Formula  Symmetry  Case  measured  Method  Remark  Result
KZrF5  Immm  (001) surface, 9.1 Å film  -  LDA  doubtful: it includes the strain energy of another functional's geometry  E_surf 0.2 J/m^2
AgInGeO4  I-4, No. 82  (100) surface plane, 8.1 Å film  -  HSE06  -  E_vac − E_CBM 5.7 eV
intermetallic V5MoFe4  P4/mmm, No. 123  (110) surface plane, 6.2 Å film  -  GGA-PBEsol  -  E_surf 2.7 J/m^2
NaBa4CuC2O10  I-42m, No. 121  neutral O_i defect, 36-atom cell  -  r²SCAN+D4  -  calculated energy gap between occupied and unoccupied states 1.519 eV
EuH2  Pnma  (010) surface, 7.3 Å film  -  mBEEF  -  ionization potential (IP) 2.0 eV
TiMnO4  Cccm  neutral Ti vacancy, 36-atom cell  -  GGA-PBEsol  -  total magnetization of the cell 14 μB; maximum local spin moment 2.425 μB
PtTeSeS3  P1, No. 1  -  -  HSEsol  doubtful: it includes the strain energy of another functional's geometry  enthalpy of mixing ΔH_mix from the C2/m end members PtTeSe4 and PtTeS4 -0.644 meV atom⁻¹
intermetallic V5Mo7  C2/m, No. 12  -  -  GGA-PBEsol  -  lowest zone-centre optic mode frequency (negative when imaginary) 113.1 1/cm
Rb2H2Te  C2/c, No. 15  (010) surface plane, 11.8 Å film  -  GGA-PBEsol  -  E_surf 0.2 J/m^2
Pd2Se3 (palladium selenide)  R-3c, No. 167  (0001) surface plane, 8.2 Å film  -  HSE06  -  average DOS within approximately ±0.4 eV of the Fermi level 0.615 states/eV per atom
Zr2Ir2FeNiAl2  P-4m2  -  -  GGA-PBEsol  -  average DOS within approximately ±0.4 eV of the Fermi level 0.523 states/eV per atom; spin polarization near the Fermi level 15.18 %; maximum local spin moment 0.317 μB
Cs3Ag2Cl3Br2  I4/mmm, No. 139  (100) surface plane, 10.2 Å film  -  HSE06  -  ionization potential (IP) 5.8 eV
Y5Si3  P63/mcm  Lu substituting for Y (15-fold site), 1 in 20  -  GGA-PBEsol  -  average DOS within approximately ±0.4 eV of the Fermi level 0.673 states/eV per atom
Mg2Ge2Sb3As  C2  -  -  LC-ωPBE  -  calculated VBM–CBM gap 5.1 eV
TiNi2CuAl2  Amm2  (010) surface, 6.3 Å film  -  GGA-PBEsol  -  E_surf 1.7 J/m^2
Zr2Mo2C3 (zirconium molybdenum carbide)  R3m, No. 160  (11-20) surface plane, 6.3 Å film  -  HSE06  -  calculated VBM–CBM gap 0.0 eV
TaNb2WS2O6  Cm, No. 8  -  -  rev-vdW-DF2  -  average DOS within approximately ±0.4 eV of the Fermi level 0.413 states/eV per atom; enthalpy of mixing ΔH_mix from the Imm2 end members TaNb2WS8 and TaNb2WO8 13.33 meV atom⁻¹
SrBiO2Cl  P21/m  (010) surface, 4.2 Å film  -  r²SCAN  -  ionization potential (IP) 6.0 eV
tetra-auricupride (AuCu)  -  Pb_Au defect, 1 in 16  -  GGA-PBEsol  doubtful: two programs disagree under PBEsol  substitution energy E_sub 1.0 eV
LaTa2Ir2  I4/mmm  Co substituting for Ir, 1 in 10  -  r²SCAN  -  lattice parameter along the a axis 4.445 Å; length of lattice vector c 10.63 Å; average distance from the dopant site to its 5 nearest neighbors 2.527 Å; relative variation of the volume per atom -1.188 %
Ga2Te5 (gallium telluride)  Cmc21, No. 36  -  Ga2Te5 (tetragonal, I4/m): density = 5.85 g/cm³  HSE06+D3  -  lattice parameter along the a axis 4.150 Å; unit-cell parameter b 16.18 Å; length of lattice vector c 13.64 Å; mass density 5.639 g/cm3; ⟨dNN⟩ 2.659 Å; average distance between Ga and its 4 nearest neighbours 2.652 Å
CrClBr2  C2/m, No. 12  -  -  PBEsol+DMFT  -  largest screened d-shell local moment in the paramagnetic phase 3.115 μB; largest instantaneous d-electron local moment 3.287 μB
MgLa2HfO6 (magnesium lanthanum hafnium oxide)  -  slab cut parallel to the (11-20) plane, about 11 Å thick, with Se for the outermost O  -  SG4  -  E_vac − E_CBM 3.9 eV
intermetallic ZrRh2Cu  P4/mmm, No. 123  Pt_Cu defect, 1 in 8  -  r²SCAN  doubtful  average DOS within approximately ±0.4 eV of the Fermi level 0.783 states/eV per atom
MnS2O6F2  P-3, No. 147  -  -  r²SCAN+rVV10  -  lattice parameter along the a axis 5.099 Å; length of lattice vector c 6.667 Å
Sc4InBiN2 (scandium indium bismuth nitride)  P-6m2, No. 187  neutral V_Sc defect (site 1 of 2), 32-atom cell  -  LDA  -  average DOS within approximately ±0.4 eV of the Fermi level 0.492 states/eV per atom
ordered Cd0.625Zn0.375S0.125Se0.875  R3m, No. 160  neutral V_Se defect (site 2 of 7), 48-atom cell  -  HSE06  -  calculated max. energy gap near EF 1.681 eV; calculated energy gap between occupied and unoccupied states 1.681 eV
WMoPd4  P4/mmm  -  -  r²SCAN+SOC  -  average volume per atom 15 Å^3/atom
ordered Tl2Cd0.5Hg0.5SiTe4  P-42m, No. 111  -  -  optPBE-vdW  doubtful: it includes the strain energy of another functional's geometry  enthalpy of mixing ΔH_mix from the I-42m end members Tl2HgSiTe4 and Tl2CdSiTe4 0.070 meV atom⁻¹
HfIn2  P4/mmm  neutral C interstitial, 24-atom cell, Hf-rich  -  r²SCAN+D3(BJ)  -  defect formation enthalpy ΔHf -0.3 eV
ordered Sb2Se0.5Te2.5  Imm2, No. 44  (100) surface plane, 6.5 Å film  -  SCAN+rVV10  -  WF 4.7 eV
CdHg2S3 (cadmium mercury sulfide)  Cc, No. 9  (010) surface plane, 6.2 Å film  -  HISS+SOC  -  calculated VBM–CBM gap 2.3 eV